Simulation summary

formula & symmetry & functional & result & measured \\
\hline
Nb₄C₃S & P6₃/mmc & r2SCAN & worst-axis resistivity scaling figure of merit ρ0 × λ 27.1 ×10⁻¹⁶ Ω m² & - \\
FeFr₂S₂ & Ibam & r²SCAN+rVV10 & convex hull distance ΔE_hull 24 meV atom⁻¹; mass density 5.78 g cm⁻³; formation energy per atom including spin-orbit coupling -1.067 eV per atom & - \\
ZnGa5Al6 & C2/m & r2SCAN & shortest Ga–Al bond length 2.81 angstrom; NN Ga–Ga separation 2.82 angstrom; shortest Zn–Al bond length 2.82 angstrom & - \\
SrRhCuZn & R3m & r2SCAN & Vzz(Cu) 6.70 ×10²¹ V/m²; asymmetry parameter η of the Cu EFG tensor 0.00; modulus of the copper nuclear quadrupole coupling e²Qq/h 35.6 MHz; highest Cu NQR frequency 17.8 MHz; Vzz(Zn) 8.17 ×10²¹ V/m²; asymmetry parameter η of the Zn EFG tensor 0.00 & - \\
MgSrK₂Br₆ & P2₁/c & r²SCAN+rVV10 & mean net atomic charge of K from Bader analysis 0.85 e; mean net atomic charge of Sr from Bader analysis 1.58 e; mean net atomic charge of Mg from Bader analysis 1.72 e; mean net atomic charge of Br from Bader analysis -0.83 e & - \\
CuSmP₂ & I4/mmm & r2SCAN & B0 109 GPa & - \\
gadolinium trihydride & P6₃/mmc & r2SCAN & convex hull distance ΔE_hull 6 meV atom⁻¹; atomization energy per atom 3.42 eV per atom; mass density 6.63 g cm⁻³ & GdH3 (hexagonal): density = 6.57 g/cm³ \\
IrNiHfSc & F4̄3m & r2SCAN & Im ε_inter at ħω = 3 eV 8.6; Im ε_inter at ħω = 5 eV 13 & - \\
CsTh₂P₃O₁₂ & C2/c & r2SCAN & 46 component of the elastic stiffness tensor in Voigt notation 4.3 GPa & - \\
Ca2Ag3AlSn4 & P-4m2 & r2SCAN & CIE L* 76; a* value -1; b* value -7; metric chroma C*ab 7 & - \\
TaRh6Zn5 & Cmmm & r2SCAN & Im ε_inter at ħω = 0.5 eV 58; Im ε_inter at ħω = 0.75 eV 32; Im ε_inter at ħω = 1 eV 26; Im ε_inter at ħω = 1.25 eV 25; Im ε_inter at ħω = 1.5 eV 22; Im ε_inter at ħω = 2 eV 20 & - \\
SnTl₂Rb₂Cl₆ & C2/m & r²SCAN+rVV10 & Vzz(Rb) -2.51 ×10²¹ V/m²; asymmetry parameter η of the Rb EFG tensor 0.81; modulus of the rubidium nuclear quadrupole coupling e²Qq/h 8.10 MHz; highest Rb NQR frequency 4.47 MHz; Vzz(Tl) 2.22 ×10²¹ V/m²; asymmetry parameter η of the Tl EFG tensor 0.12 & - \\
ramsdellite manganese dioxide & - & r²SCAN+U shifted to the HSE06 gap & real part of the refractive index for E ∥ a at 589 nm 2.83; n (E ∥ b, λ = 589 nm) 2.86; refractive index along the c axis at 589 nm 2.54 & MnO2 (phase not stated): refractive index = 2.4; MnO2 (pyrolusite, P42/mnm): refractive index = 2.4 (at 589 nm) \\
AuFrBr₃ & I4/mmm & r²SCAN+rVV10 & effective mass of electrons in the (001) plane 0.13 m_e & - \\
ScY₂LaS₆ & R3 & r²SCAN+rVV10 shifted to the HSE06 gap & refractive index at 589 nm (E ⊥ c) 2.56; refractive index along the c axis at 589 nm 2.53 & - \\
iron oxyfluoride & I4₁/a & r2SCAN & Néel transition temperature 693 K; mean-field ordering temperature 1140 K; Curie-Weiss temperature θCW -1320 K; width of the magnon spectrum 133 meV; maximum magnon velocity 35 km/s & FeOF (rutile, P42/mnm): Néel temperature = 315 K (approximate, Mössbauer) \\
CoY₂Si & P2₁/m & r2SCAN & density of states at the Fermi level 0.49 per eV per atom & - \\
PtZnBa₃O₆ & R3̄c & r2SCAN & 11 component of the elastic stiffness tensor in Voigt notation 183 GPa; 12 component of the elastic stiffness tensor in Voigt notation 84.2 GPa; 13 component of the elastic stiffness tensor in Voigt notation 62.0 GPa; 33 component of the elastic stiffness tensor in Voigt notation 216 GPa; 44 component of the elastic stiffness tensor in Voigt notation 23.2 GPa; 14 component of the elastic stiffness tensor in Voigt notation -1.9 GPa & - \\
PtRuTa₂ & P4/mmm & r2SCAN & formation energy per atom -0.51 eV per atom & - \\
Al₂IrCoFe₂Ti₂ & P4̄m2 & r2SCAN & Ti 3d orbital occupancy per atom 2.9; centroid of the occupied Ti 3d PDOS (E_VBM = 0) -2.55 eV; Fe 3d orbital occupancy per atom 7.1; centroid of the occupied Fe 3d PDOS (E_VBM = 0) -1.53 eV; Co 3d orbital occupancy per atom 7.9; centroid of the occupied Co 3d PDOS (E_VBM = 0) -2.13 eV & - \\
Hf2TiRh9 & P4/mmm & r2SCAN & density of states at the Fermi level 0.84 per eV per atom & - \\
C₄H₁₀NO₅P & P1̄ & r²SCAN+rVV10 & DOS effective mass md* of the conduction band 14 m_e; conduction band effective density of states Nc at 300 K 1.4e+21 cm^-3; energy distance from the lowest conduction band to the next 0.01 eV; effective mass of a hole (m*h) 26 m_e; hole DOS effective mass 18 m_e; 300 K effective density of valence-band states NV 1.9e+21 cm^-3 & - \\
OsLa₆SrBr₁₂ & R3̄ & r²SCAN+rVV10 & formation energy per atom -1.96 eV per atom & - \\
Y₂Ca₃Si₃O₁₂ & Ia3̄d & r2SCAN & mean atoms-in-molecules (AIM) basin volume for Ca 11.8 Å³; mean atoms-in-molecules (AIM) basin volume for Y 11.9 Å³; mean atoms-in-molecules (AIM) basin volume for Si 2.9 Å³; mean atoms-in-molecules (AIM) basin volume for O 14.9 Å³ & - \\